{"compound": "BeSe(110)/B(01-12)", "method": "r²SCAN+rVV10 with HSE06 band edges", "hole barrier from the film into the substrate [eV]": -1.40, "electron barrier from the substrate into the film [eV]": -0.12}
{"compound": "LaRh(010) on top of GeS(100)", "method": "r²SCAN+rVV10 with HSE06 band edges", "remark": "this method failed a lab check: a barrier's change between two metals on one substrate", "barrier height Φ_Bn [eV]": 0.78, "barrier height Φ_Bp [eV]": 0.91}
{"compound": "F-43m SiC(110) on Fm-3m CaS(100)", "method": "r²SCAN+rVV10", "work of separation W_sep [J m-2]": 0.69, "d_min (film–substrate) [Å]": 2.31, "interfacial dipole shift [eV]": 1.67}
{"compound": "body-centered cubic W(100) on top of KGa3(112)", "method": "r²SCAN+rVV10 with HSE06 band edges", "remark": "this method failed a lab check: a barrier's change between two metals on one substrate", "barrier height Φ_Bn [eV]": 0.49, "barrier height Φ_Bp [eV]": 0.03}
{"compound": "Fm-3m Th(100) on Fm-3m MgSe(100)", "method": "r²SCAN+rVV10", "d_min (film–substrate) [Å]": 3.00, "interfacial dipole shift [eV]": 0.80}
{"compound": "TiSi2(021) (Cmcm) on cubic ZnS(110)", "method": "r²SCAN+rVV10", "remark": "this method failed a lab check: work of separation", "work of separation W_sep [J m-2]": 0.83}
{"compound": "Co2B(101) on top of hexagonal BN(0001)", "method": "r²SCAN+rVV10 with HSE06 band edges", "remark": "this method failed a lab check: a barrier's change between two metals on one substrate", "barrier height Φ_Bn [eV]": 2.36, "barrier height Φ_Bp [eV]": 3.16}
{"compound": "Cmcm ZrSi2(021) on I41/amd MoB(001)", "method": "r²SCAN+rVV10", "work of separation W_sep [J m-2]": 3.14, "d_min (film–substrate) [Å]": 1.89, "work function of the film minus that of the substrate [eV]": 0.27}
{"compound": "GaSb0.4375P0.5625/InAs heterojunction on InP(001)", "method": "HSE06 + spin-orbit coupling", "electron barrier from the first layer into the second layer [eV]": -0.844, "hole barrier from the first layer into the second layer [eV]": 0.122, "calculated bandgap of the first layer [eV]": 1.040, "calculated bandgap of the second layer [eV]": 0.319}
{"compound": "MgF2(110)/InP(110)", "method": "r²SCAN+rVV10 with HSE06 band edges", "hole barrier from the film into the substrate [eV]": -6.01, "electron barrier from the substrate into the film [eV]": 2.24}
{"compound": "MgGeAs2(110)/AgInS2(110), lattice match 3", "method": "r²SCAN+rVV10 with dielectric-dependent hybrid r²SCAN band edges", "remark": "this method missed its lab check", "hole barrier from the film into the substrate [eV]": 0.79, "electron barrier from the substrate into the film [eV]": 0.71}
{"compound": "LaTe on GaN(000-1)", "method": "DFT-r2SCAN", "interfacial energy γ [J m-2]": 1.20}
{"compound": "PtIn2(111) on PtTe(0001)", "method": "r²SCAN+rVV10", "work of separation W_sep [J m-2]": 0.94, "d_min (film–substrate) [Å]": 2.84, "work function of the film minus that of the substrate [eV]": -0.59}
{"compound": "Rh(111) on top of X2 oxyorthosilicate-type Y2SiO5(001)", "method": "r²SCAN+rVV10 with HSE06 band edges", "barrier height Φ_Bn [eV]": 3.70}
{"compound": "NbN on Cd2SeTe(110)", "method": "r²SCAN with HSE06 band edges", "remark": "this method failed a lab check: a barrier's change between two contacts on one III–V crystal; this method failed a lab check: a barrier's change between two nitrides or other such compounds on Si or Ge", "barrier height Φ_Bn [eV]": -0.02, "barrier height Φ_Bp [eV]": 1.11}
{"compound": "3C-SiC(100) covered by Er2Pt", "method": "r²SCAN with HSE06 band edges", "remark": "this method failed its lab check; 4f levels left out", "barrier height Φ_Bn [eV]": 0.50, "barrier height Φ_Bp [eV]": 1.72}
{"compound": "Zr(0001) on top of matlockite-type LaOBr(001)", "method": "r²SCAN+rVV10", "interface distance d_int [Å]": 2.22}
{"compound": "Re(0001) on SrF2(110) (fluorite structure)", "method": "r²SCAN+rVV10 with HSE06 band edges", "barrier height Φ_Bn [eV]": 3.69}
{"compound": "Ir3Si4(100) on top of Te(10-10)", "method": "r²SCAN+rVV10 with HSE06 band edges", "remark": "this method failed a lab check: a barrier's change between two metals on one substrate", "barrier height Φ_Bn [eV]": 0.26, "barrier height Φ_Bp [eV]": 0.15}
{"compound": "Cu(001) on Sn-ended Zr2SnC(0001) (211 MAX structure)", "method": "r²SCAN+rVV10", "work of separation W_sep [J m-2]": 2.64, "work of adhesion (lesser of the work of separation and twice the metal surface energy) [J m-2]": 2.64, "Young's contact angle [°]": 72, "interface distance d_int [Å]": 2.20}
{"compound": "Fm-3m HfB12(111) on P63/mmc Ti3Al(0001)", "method": "r²SCAN+rVV10", "work of separation W_sep [J m-2]": 7.14, "d_min (film–substrate) [Å]": 2.29, "work function of the film minus that of the substrate [eV]": 0.79}
{"compound": "AlGaN2(000-1) covered by Cu2As", "method": "DFT-r2SCAN", "interfacial energy γ [J m-2]": 1.63}
{"compound": "amorphous Si0.6Zr0.4O2 on GaAs", "method": "DFT-r2SCAN", "remark": "a learned potential made the glass; this method failed its lab check", "ρ (insulator) [g/cm³]": 3.211, "ion-clamped dielectric constant of the insulator": 2.837}
{"compound": "RbSmS2(11-20)/YCuS2(001)", "method": "r²SCAN+rVV10 with HSE06 band edges", "remark": "4f levels left out", "hole barrier from the film into the substrate [eV]": -0.07, "electron barrier from the substrate into the film [eV]": 0.37}
{"compound": "MoSi2(001) on top of Mg3BN3(10-10)", "method": "r²SCAN+rVV10 with HSE06 band edges", "remark": "this method failed a lab check: a barrier's change between two metals on one substrate", "barrier height Φ_Bn [eV]": 0.85, "barrier height Φ_Bp [eV]": 1.72}
{"compound": "Pt2Te3 on AlN(0001)", "method": "DFT-r2SCAN", "interfacial energy γ [J m-2]": 2.03}
{"compound": "1L ZrSe2 supported on IrTe2", "method": "r²SCAN+rVV10", "unrelaxed work of adhesion [J m-2]": 0.307, "vertical distance between the monolayer and the surface [Å]": 3.289, "WF of the contact [eV]": 5.122, "change in vacuum level upon adsorption of the 2D material [eV]": 0.070}
{"compound": "WS2 on SnSb2Te4", "method": "r²SCAN+rVV10", "E_bind [meV Å⁻²]": 15.88, "vertical distance between the layers [Å]": 3.507, "dipole-induced potential step at the interface [eV]": 0.065}
{"compound": "Ta3N5(001)/Si(111)", "method": "r²SCAN+rVV10 with HSE06 band edges", "hole barrier from the film into the substrate [eV]": -1.16, "electron barrier from the substrate into the film [eV]": -0.04}
{"compound": "ZnO(10-10) covered by PtZn", "method": "r²SCAN with HSE06 band edges", "remark": "this method failed its lab check", "barrier height Φ_Bn [eV]": 0.17, "barrier height Φ_Bp [eV]": 2.33}
{"compound": "SiC(110) (F-43m) on InOF(101)", "method": "r²SCAN+rVV10", "work of separation W_sep [J m-2]": 2.81, "d_min (film–substrate) [Å]": 1.66, "interfacial dipole shift [eV]": -0.43}
{"compound": "Ti3AlC2(0001) on top of RbMnF3(111)", "method": "r²SCAN+rVV10 with HSE06 band edges", "remark": "this method failed a lab check: a barrier's change between two metals on one substrate", "barrier height Φ_Bn [eV]": 2.40, "barrier height Φ_Bp [eV]": 3.09}